DFT results

rev-vdW-DF2 run on InGa2B3As6 (space group P3m1, no. 156) finished: volume = 17 Å³ per atom
MS2 run on AgCu2Ge (space group F-43m), at 6 GPa finished: volume = 13 Å³ per atom